Simulation summary

Compound  Space group  Method  Remark  Result  observed
Sc$_3$HfSb$_4$  #65  r2SCAN+rVV10  metallic, and in good metals electrons carry most of the heat  ratio of bulk modulus to shear modulus 1.71; longitudinal elastic wave velocity (v$_l$) 4.61 km/s; v$_t$ 2.64 km/s; mean sound speed 2.94 km/s; Debye temperature (Θ$_D$) 300 K; minimum lattice contribution to the thermal conductivity 0.65 W/(m K)  -
NiInGe  #216  r2SCAN meta-GGA  -  mean Bader charge on nickel atoms -0.42 e; mean Bader charge on indium atoms 0.59 e; mean Bader charge on germanium atoms -0.17 e  -
GeNb(PO4)3  R3c  r2SCAN shifted to the HSE06 gap  -  refractive index n (λ → ∞) 1.73; electronic dielectric constant 3.00; index of refraction at 589 nm 1.76; Δn (long-wavelength limit) 0.021; double refraction for 589 nm light 0.024; ν$_d$ 31  -
BaCa$_2$Zn  #139  r2SCAN meta-GGA  -  interband ε$_2$ at 3 eV 4.3; interband ε$_2$ at 5 eV 3.6  -
C$_6$H$_{14}$CuN$_2$O$_6$  #4  r2SCAN+rVV10  -  band gap pressure coefficient 6.3 meV/GPa; calculated ∂E$_g$/∂(ln V) -0.13 eV; calculated volume deformation potential of the minimum direct band gap -0.18 eV; bulk modulus 20.0 GPa  -
NpOBr  R-3m  r2SCAN+rVV10  -  calculated minimum direct band gap 1.08 eV; calculated energy gap including spin-orbit interaction 0.85 eV  -
CoCO3  Cmcm  r2SCAN+U shifted to the HSE06 gap  -  refractive index n$_a$ at 589 nm 1.68; n (E ∥ b, λ = 589 nm) 1.89; refractive index along the c axis at 589 nm 1.87  CoCO3 (calcite type, R-3c): refractive index = 1.855 (at 589 nm, in the basal plane), refractive index = 1.6 (at 589 nm, along c)
LiPtI4  P21/c  r2SCAN+rVV10  -  formation energy from the elements -0.54 eV per atom  -
AgGa5Al2  P1  r2SCAN meta-GGA  -  N_4d(E$_F$) of Ag in states/(eV·Ag atom) 0.071; N_4s(E$_F$) of Ga in states/(eV·Ga atom) 0.10; N_4p(E$_F$) of Ga in states/(eV·Ga atom) 0.26; N_3p(E$_F$) of Al in states/(eV·Al atom) 0.21  -
Ba$_2$Sr(AsO$_4$)$_2$  #166  r2SCAN with spin–orbit coupling  -  energy separation of the spin-split valence bands 0.00 meV; valence-band spin-splitting strength α$_v$ 0.00 eV Å; conduction-band spin splitting 0.00 meV; spin-splitting strength α in the conduction band 0.00 eV Å  -
C$_{17}$H$_9$ClN$_2$O$_2$  #2  HSE06 hybrid DFT  -  calculated electronic band gap 3.31 eV  -
Tl$_2$TcClF$_5$  #107  r2SCAN meta-GGA  -  average volume per atom 19.4 Å³/atom  -
Y$_2$Fe$_3$Ir  #194  r2SCAN meta-GGA  -  shortest Fe–Fe bond length 2.59 Å; minimum iron–iridium bond distance d$_{min}$ 2.66 Å; minimum yttrium–iridium bond distance d$_{min}$ 3.05 Å  -
Ti$_5$MnPt$_6$  #71  r2SCAN meta-GGA  -  stiffness coefficient c$_{44}$ 113 GPa; stiffness coefficient c$_{55}$ 146 GPa; stiffness coefficient c$_{66}$ 115 GPa  -
Zr4TiZn  P4/mmm  r2SCAN meta-GGA  -  stiffness coefficient c$_{11}$ 134 GPa; stiffness coefficient c$_{12}$ 79.4 GPa; stiffness coefficient c$_{13}$ 81.8 GPa; stiffness coefficient c$_{33}$ 119 GPa; stiffness coefficient c$_{44}$ 57.5 GPa; stiffness coefficient c$_{66}$ 31.4 GPa  -
Au5As  P4/mmm  r2SCAN meta-GGA  -  interband ε$_2$ at 0.5 eV 34; interband ε$_2$ at 0.75 eV 59; interband ε$_2$ at 1 eV 58; interband ε$_2$ at 1.25 eV 32; interband ε$_2$ at 1.5 eV 24; interband ε$_2$ at 2 eV 11  -
Cs3LiNp3Se8  R-3m  r2SCAN+rVV10  -  absolute value of the spin moment μ$_S$ at the Np site (SOC included) 2.88 Bohr magnetons  -
Fr$_2$Zn$_3$S$_4$  #72  r2SCAN+rVV10  -  mean Bader charge on francium atoms 0.82 e; mean Bader charge on zinc atoms 0.92 e; mean Bader charge on sulfur atoms -1.10 e  -
Ca$_3$Al$_2$  #15  r2SCAN meta-GGA  -  average volume per atom 29.1 Å³/atom  -
KLiNpBr$_5$  #15  r2SCAN+rVV10  -  density-of-states mass of conduction electrons 21 mₑ; conduction band effective density of states N$_c$ at 300 K 2.4e+21 per cm³; E(next same-spin CB) − E(lowest CB) 0.00 eV; spin splitting between the conduction band edges 0.79 eV; effective mass of holes 7.9 mₑ; valence-band density-of-states effective mass 4.3 mₑ  -
SrPt$_2$In$_7$  #139  r2SCAN meta-GGA  -  bandwidth of hyperbolic dispersion 0.00 eV; average interband contribution to Im(ε) in the 800–2500 nm range 38  -
NiRh$_3$Zn$_2$  #65  r2SCAN meta-GGA  -  number of 3d electrons per nickel atom in filled states 8.6; centroid of the occupied Ni 3d PDOS (E$_F$ = 0) -2.36 eV; number of 4d electrons per rhodium atom in filled states 8.6; centroid of the occupied Rh 4d PDOS (E$_F$ = 0) -2.26 eV; number of 3d electrons per zinc atom in filled states 10; centroid of the occupied Zn 3d PDOS (E$_F$ = 0) -6.84 eV  -
Cm2Zr2O7  Fd-3m  r2SCAN meta-GGA  -  magnitude of the Cm spin magnetic moment with spin-orbit coupling 6.20 Bohr magnetons  -
Nb5Pd4Au  P4/mmm  r2SCAN meta-GGA  -  ρ × λ (worst axis) 12.7 ×10⁻¹⁶ Ω m²  -
Na$_5$Co$_2$S$_5$  #107  r2SCAN meta-GGA  -  mean Bader basin volume V$_{Bader}$ of Na 9.9 Å3; mean Bader basin volume V$_{Bader}$ of Co 12.5 Å3; mean Bader basin volume V$_{Bader}$ of S 34.7 Å3  -
BiCrTeO6  P-31c  r2SCAN+U  -  number of 6s electrons per bismuth atom in filled states 1.9; mean energy of the filled bismuth 6s states measured from the valence band edge -8.50 eV; number of 6p electrons per bismuth atom in filled states 1.2; mean energy of the filled bismuth 6p states measured from the valence band edge -4.63 eV; number of 3d electrons per chromium atom in filled states 4.1; mean energy of the filled chromium 3d states measured from the valence band edge -2.04 eV  -
AsS  C2/m  r2SCAN+rVV10  -  minimum arsenic–sulfur bond distance d$_{min}$ 2.28 Å  -
V$_2$Rh$_3$Ir$_3$  #47  r2SCAN meta-GGA  -  CIE 1976 lightness 88; CIELAB a* (+ red, − green) -1; CIELAB b* (+ yellow, − blue) -3; CIELAB chroma 3  -
ZrAu$_2$Zn  #59  r2SCAN meta-GGA  -  bandwidth of hyperbolic dispersion 0.00 eV; average interband contribution to Im(ε) in the 800–2500 nm range 29  -
Cs$_2$YNpSe$_4$  #10  r2SCAN+rVV10  -  density-of-states mass of conduction electrons 1.1 mₑ; conduction band effective density of states N$_c$ at 300 K 3e+19 per cm³; E(next same-spin CB) − E(lowest CB) 0.00 eV; effective mass of holes 0.99 mₑ; valence-band density-of-states effective mass 2.6 mₑ; N$_V$ (300 K) 1.1e+20 per cm³  -
TiO$_2$  #62  r2SCAN meta-GGA  -  formation energy from the elements -3.29 eV per atom  TiO2 (rutile, P42/mnm): formation enthalpy = -944 kJ/mol (298 K)
Pt2Cu5  C2/c  r2SCAN meta-GGA  -  average volume per atom 12.7 Å³/atom  -